Calculated properties

When tetragonal dimolybdenum nitride [I4$_1$/amd, No. 141] (geometry optimized at the r²SCAN level) is calculated with PBEsol + Boltzmann transport with a constant mean free path (remark: not checked against measurements; the lattice has imaginary phonons at 295 K in one or more functionals), the transverse orbital magnetoresistance Δρ/ρ at Bλ = 100 T nm (averaged over three axes) is 1.8 %, the transverse orbital magnetoresistance Δρ/ρ at Bλ = 1000 T nm (averaged over three axes) is 47 %, the relative resistivity change from orbital motion in a longitudinal magnetic field, averaged over three axes at Bℓ = 100 T nm is 0.77 % and the relative resistivity change from orbital motion in a longitudinal magnetic field, averaged over three axes at Bℓ = 1000 T nm is 21 %.
When cubic LuPb$_3$ [Pm$\bar{3}$m, No. 221] (geometry optimized at the r²SCAN level) is calculated with r2SCAN + Boltzmann transport with a constant mean free path (remark: not checked against measurements), the transverse orbital magnetoresistance Δρ/ρ at Bλ = 100 T nm (averaged over three axes) is 2.9 %, the transverse orbital magnetoresistance Δρ/ρ at Bλ = 1000 T nm (averaged over three axes) is 54 %, the relative resistivity change from orbital motion in a longitudinal magnetic field, averaged over three axes at Bℓ = 100 T nm is 2.1 % and the relative resistivity change from orbital motion in a longitudinal magnetic field, averaged over three axes at Bℓ = 1000 T nm is 31 %.
We ran r2SCAN + Boltzmann transport with a constant mean free path on KSn2 [P63/mmc] (r2SCAN structure) (remark: not checked against measurements) and found that its transverse orbital magnetoresistance Δρ/ρ at Bλ = 100 T nm (averaged over three axes) is 2.4 %, its transverse orbital magnetoresistance Δρ/ρ at Bλ = 1000 T nm (averaged over three axes) is 51 %, its relative resistivity change from orbital motion in a longitudinal magnetic field, averaged over three axes at Bℓ = 100 T nm is 1.1 % and its relative resistivity change from orbital motion in a longitudinal magnetic field, averaged over three axes at Bℓ = 1000 T nm is 17 %.
When MgCu$_2$ Laves phase (geometry optimized at the r²SCAN level) is calculated with r2SCAN + Boltzmann transport with a constant mean free path (remark: not checked against measurements), the transverse orbital magnetoresistance Δρ/ρ at Bλ = 100 T nm (averaged over three axes) is 3.1 %, the transverse orbital magnetoresistance Δρ/ρ at Bλ = 1000 T nm (averaged over three axes) is 53 %, the relative resistivity change from orbital motion in a longitudinal magnetic field, averaged over three axes at Bℓ = 100 T nm is 1.3 % and the relative resistivity change from orbital motion in a longitudinal magnetic field, averaged over three axes at Bℓ = 1000 T nm is 23 %.
When tetragonal Hf$_2$Ni$_2$Sn [P4/mbm, No. 127] (geometry optimized at the r²SCAN level) is calculated with r2SCAN + Boltzmann transport with a constant mean free path (remark: not checked against measurements), the transverse orbital magnetoresistance Δρ/ρ at Bλ = 100 T nm (averaged over three axes) is 1.3 %, the transverse orbital magnetoresistance Δρ/ρ at Bλ = 1000 T nm (averaged over three axes) is 36 %, the relative resistivity change from orbital motion in a longitudinal magnetic field, averaged over three axes at Bℓ = 100 T nm is 0.86 % and the relative resistivity change from orbital motion in a longitudinal magnetic field, averaged over three axes at Bℓ = 1000 T nm is 19 %.
When HgPt2Se3 [P-3m1] (r2SCAN structure) is calculated with r2SCAN + SOC + Boltzmann transport with a constant mean free path (remark: not checked against measurements), the transverse orbital magnetoresistance Δρ/ρ at Bλ = 100 T nm (averaged over three axes) is 9.6 %, the transverse orbital magnetoresistance Δρ/ρ at Bλ = 1000 T nm (averaged over three axes) is 290 %, the relative resistivity change from orbital motion in a longitudinal magnetic field, averaged over three axes at Bℓ = 100 T nm is 3.3 % and the relative resistivity change from orbital motion in a longitudinal magnetic field, averaged over three axes at Bℓ = 1000 T nm is 34 %.
When La2B3Br [P-6m2] (r2SCAN structure) is calculated with PBEsol + Boltzmann transport with a constant mean free path (remark: not checked against measurements), the transverse orbital magnetoresistance Δρ/ρ at Bλ = 100 T nm (averaged over three axes) is 4.5 %, the transverse orbital magnetoresistance Δρ/ρ at Bλ = 1000 T nm (averaged over three axes) is 99 %, the relative resistivity change from orbital motion in a longitudinal magnetic field, averaged over three axes at Bℓ = 100 T nm is 2.0 % and the relative resistivity change from orbital motion in a longitudinal magnetic field, averaged over three axes at Bℓ = 1000 T nm is 32 %.
When SrPdIn2 [Cmcm] (r2SCAN structure, axes a < c < b) is calculated with r2SCAN + Boltzmann transport with a constant mean free path (remark: not checked against measurements), the transverse orbital magnetoresistance Δρ/ρ at Bλ = 100 T nm (averaged over three axes) is 2.6 %, the transverse orbital magnetoresistance Δρ/ρ at Bλ = 1000 T nm (averaged over three axes) is 49 %, the relative resistivity change from orbital motion in a longitudinal magnetic field, averaged over three axes at Bℓ = 100 T nm is 0.83 % and the relative resistivity change from orbital motion in a longitudinal magnetic field, averaged over three axes at Bℓ = 1000 T nm is 16 %.
When orthorhombic Sc$_3$P [Pnma, No. 62] (r2SCAN-relaxed structure, c < a < b) is calculated with HSE06 + Boltzmann transport with a constant mean free path (remark: not checked against measurements), the transverse orbital magnetoresistance Δρ/ρ at Bλ = 100 T nm (averaged over three axes) is 5.5 %, the transverse orbital magnetoresistance Δρ/ρ at Bλ = 1000 T nm (averaged over three axes) is 150 %, the relative resistivity change from orbital motion in a longitudinal magnetic field, averaged over three axes at Bℓ = 100 T nm is 2.1 % and the relative resistivity change from orbital motion in a longitudinal magnetic field, averaged over three axes at Bℓ = 1000 T nm is 24 %.
We ran LAK + Boltzmann transport with a constant mean free path on orthorhombic Y$_3$Pd$_2$Si$_3$ [Cmcm, No. 63] (r²SCAN geometry, a < b < c setting) (remark: not checked against measurements) and found that its transverse orbital magnetoresistance Δρ/ρ at Bλ = 100 T nm (averaged over three axes) is 1.5 %, its transverse orbital magnetoresistance Δρ/ρ at Bλ = 1000 T nm (averaged over three axes) is 34 %, its relative resistivity change from orbital motion in a longitudinal magnetic field, averaged over three axes at Bℓ = 100 T nm is 0.62 % and its relative resistivity change from orbital motion in a longitudinal magnetic field, averaged over three axes at Bℓ = 1000 T nm is 11 %.
When CrB4 [Immm] (r2SCAN structure, axes a < b < c) is calculated with HSE06 + Boltzmann transport with a constant mean free path (remark: not checked against measurements; the lattice has imaginary phonons at 295 K in one or more functionals), the transverse orbital magnetoresistance Δρ/ρ at Bλ = 100 T nm (averaged over three axes) is 2.6 %, the transverse orbital magnetoresistance Δρ/ρ at Bλ = 1000 T nm (averaged over three axes) is 83 %, the relative resistivity change from orbital motion in a longitudinal magnetic field, averaged over three axes at Bℓ = 100 T nm is 0.98 % and the relative resistivity change from orbital motion in a longitudinal magnetic field, averaged over three axes at Bℓ = 1000 T nm is 17 %.
When Hf2Co [Fd-3m] (r2SCAN structure) is calculated with PBEsol + Boltzmann transport with a constant mean free path (remark: not checked against measurements), the transverse orbital magnetoresistance Δρ/ρ at Bλ = 100 T nm (averaged over three axes) is 2.3 %, the transverse orbital magnetoresistance Δρ/ρ at Bλ = 1000 T nm (averaged over three axes) is 51 %, the relative resistivity change from orbital motion in a longitudinal magnetic field, averaged over three axes at Bℓ = 100 T nm is 0.43 % and the relative resistivity change from orbital motion in a longitudinal magnetic field, averaged over three axes at Bℓ = 1000 T nm is 5.1 %.
We ran LAK + Boltzmann transport with a constant mean free path on MgIr2 [P63/mmc] (r2SCAN structure) (remark: not checked against measurements) and found that its transverse orbital magnetoresistance Δρ/ρ at Bλ = 100 T nm (averaged over three axes) is 2.6 %, its transverse orbital magnetoresistance Δρ/ρ at Bλ = 1000 T nm (averaged over three axes) is 44 %, its relative resistivity change from orbital motion in a longitudinal magnetic field, averaged over three axes at Bℓ = 100 T nm is 1.1 % and its relative resistivity change from orbital motion in a longitudinal magnetic field, averaged over three axes at Bℓ = 1000 T nm is 15 %.
When tetragonal LaNiAsO [P4/nmm, No. 129] (geometry optimized at the r²SCAN level) is calculated with r2SCAN + SOC + Boltzmann transport with a constant mean free path (remark: not checked against measurements), the transverse orbital magnetoresistance Δρ/ρ at Bλ = 100 T nm (averaged over three axes) is 0.53 %, the transverse orbital magnetoresistance Δρ/ρ at Bλ = 1000 T nm (averaged over three axes) is 30 %, the relative resistivity change from orbital motion in a longitudinal magnetic field, averaged over three axes at Bℓ = 100 T nm is 0.20 % and the relative resistivity change from orbital motion in a longitudinal magnetic field, averaged over three axes at Bℓ = 1000 T nm is 5.9 %.
We ran LAK + Boltzmann transport with a constant mean free path on tetragonal CaRh$_2$P$_2$ [I4/mmm, No. 139] (geometry optimized at the r²SCAN level) (remark: not checked against measurements) and found that its transverse orbital magnetoresistance Δρ/ρ at Bλ = 100 T nm (averaged over three axes) is 1.8 %, its transverse orbital magnetoresistance Δρ/ρ at Bλ = 1000 T nm (averaged over three axes) is 59 %, its relative resistivity change from orbital motion in a longitudinal magnetic field, averaged over three axes at Bℓ = 100 T nm is 0.73 % and its relative resistivity change from orbital motion in a longitudinal magnetic field, averaged over three axes at Bℓ = 1000 T nm is 14 %.
We ran HSE06 + Boltzmann transport with a constant mean free path on antiperovskite La$_3$InN (geometry optimized at the r²SCAN level) (remark: not checked against measurements; without dispersion, so weakly bound layers or chains may lie too far apart) and found that its transverse orbital magnetoresistance Δρ/ρ at Bλ = 100 T nm (averaged over three axes) is 0.73 %, its transverse orbital magnetoresistance Δρ/ρ at Bλ = 1000 T nm (averaged over three axes) is 16 %, its relative resistivity change from orbital motion in a longitudinal magnetic field, averaged over three axes at Bℓ = 100 T nm is 0.16 % and its relative resistivity change from orbital motion in a longitudinal magnetic field, averaged over three axes at Bℓ = 1000 T nm is 2.1 %.
When Ni13In9 [C2/m] (r2SCAN structure, axes b < c < a) is calculated with PBEsol + Boltzmann transport with a constant mean free path (remark: not checked against measurements), the transverse orbital magnetoresistance Δρ/ρ at Bλ = 100 T nm (averaged over three axes) is 4.3 %, the transverse orbital magnetoresistance Δρ/ρ at Bλ = 1000 T nm (averaged over three axes) is 81 %, the relative resistivity change from orbital motion in a longitudinal magnetic field, averaged over three axes at Bℓ = 100 T nm is 2.4 % and the relative resistivity change from orbital motion in a longitudinal magnetic field, averaged over three axes at Bℓ = 1000 T nm is 34 %.
When hexagonal HfOsSi [P$\bar{6}$2m, No. 189] (geometry optimized at the r²SCAN level) is calculated with HSE06 + Boltzmann transport with a constant mean free path (remark: not checked against measurements), the transverse orbital magnetoresistance Δρ/ρ at Bλ = 100 T nm (averaged over three axes) is 1.3 %, the transverse orbital magnetoresistance Δρ/ρ at Bλ = 1000 T nm (averaged over three axes) is 50 %, the relative resistivity change from orbital motion in a longitudinal magnetic field, averaged over three axes at Bℓ = 100 T nm is 0.56 % and the relative resistivity change from orbital motion in a longitudinal magnetic field, averaged over three axes at Bℓ = 1000 T nm is 12 %.
We ran PBEsol + Boltzmann transport with a constant mean free path on rhombohedral SrSn$_3$ [R$\bar{3}$m, No. 166] (geometry optimized at the r²SCAN level) (remark: not checked against measurements) and found that its transverse orbital magnetoresistance Δρ/ρ at Bλ = 100 T nm (averaged over three axes) is 5.5 %, its transverse orbital magnetoresistance Δρ/ρ at Bλ = 1000 T nm (averaged over three axes) is 86 %, its relative resistivity change from orbital motion in a longitudinal magnetic field, averaged over three axes at Bℓ = 100 T nm is 2.8 % and its relative resistivity change from orbital motion in a longitudinal magnetic field, averaged over three axes at Bℓ = 1000 T nm is 35 %.
When purple plague (AuAl2) [Fm-3m] (r2SCAN structure) is calculated with r2SCAN + Boltzmann transport with a constant mean free path (remark: not checked against measurements), the transverse orbital magnetoresistance Δρ/ρ at Bλ = 100 T nm (averaged over three axes) is 0.73 %, the transverse orbital magnetoresistance Δρ/ρ at Bλ = 1000 T nm (averaged over three axes) is 21 %, the relative resistivity change from orbital motion in a longitudinal magnetic field, averaged over three axes at Bℓ = 100 T nm is 0.74 % and the relative resistivity change from orbital motion in a longitudinal magnetic field, averaged over three axes at Bℓ = 1000 T nm is 17 %.
When tetragonal YNiB$_4$ [I4/mmm, No. 139] (geometry optimized at the r²SCAN level) is calculated with r2SCAN + SOC + Boltzmann transport with a constant mean free path (remark: not checked against measurements), the transverse orbital magnetoresistance Δρ/ρ at Bλ = 100 T nm (averaged over three axes) is 2.1 %, the transverse orbital magnetoresistance Δρ/ρ at Bλ = 1000 T nm (averaged over three axes) is 48 %, the relative resistivity change from orbital motion in a longitudinal magnetic field, averaged over three axes at Bℓ = 100 T nm is 0.89 % and the relative resistivity change from orbital motion in a longitudinal magnetic field, averaged over three axes at Bℓ = 1000 T nm is 24 %.
We ran r2SCAN + Boltzmann transport with a constant mean free path on rhombohedral Li$_3$Ga$_2$ [R$\bar{3}$m, No. 166] (geometry optimized at the r²SCAN level) (remark: not checked against measurements) and found that its transverse orbital magnetoresistance Δρ/ρ at Bλ = 100 T nm (averaged over three axes) is 0.86 %, its transverse orbital magnetoresistance Δρ/ρ at Bλ = 1000 T nm (averaged over three axes) is 18 %, its relative resistivity change from orbital motion in a longitudinal magnetic field, averaged over three axes at Bℓ = 100 T nm is 0.33 % and its relative resistivity change from orbital motion in a longitudinal magnetic field, averaged over three axes at Bℓ = 1000 T nm is 13 %.
When Ta$_3$AlC$_2$ MAX phase (geometry optimized at the r²SCAN level) is calculated with LAK + Boltzmann transport with a constant mean free path (remark: not checked against measurements), the transverse orbital magnetoresistance Δρ/ρ at Bλ = 100 T nm (averaged over three axes) is 8.8 %, the transverse orbital magnetoresistance Δρ/ρ at Bλ = 1000 T nm (averaged over three axes) is 290 %, the relative resistivity change from orbital motion in a longitudinal magnetic field, averaged over three axes at Bℓ = 100 T nm is 2.3 % and the relative resistivity change from orbital motion in a longitudinal magnetic field, averaged over three axes at Bℓ = 1000 T nm is 20 %.
We ran HSE06 + Boltzmann transport with a constant mean free path on rhombohedral Ta$_2$Be$_{17}$ [R$\bar{3}$m, No. 166] (geometry optimized at the r²SCAN level) (remark: not checked against measurements) and found that its transverse orbital magnetoresistance Δρ/ρ at Bλ = 100 T nm (averaged over three axes) is 1.7 %, its transverse orbital magnetoresistance Δρ/ρ at Bλ = 1000 T nm (averaged over three axes) is 43 %, its relative resistivity change from orbital motion in a longitudinal magnetic field, averaged over three axes at Bℓ = 100 T nm is 1.1 % and its relative resistivity change from orbital motion in a longitudinal magnetic field, averaged over three axes at Bℓ = 1000 T nm is 34 %.